Calculated properties

Compound, System, Functional, Remark, Energy of mixing from TaS2 and TaTe2 as such sheets [meV/atom]
Ta3Te2S4, sheet, DFT (PBE), doubtful: it includes the strain energy of another functional's geometry, 7.057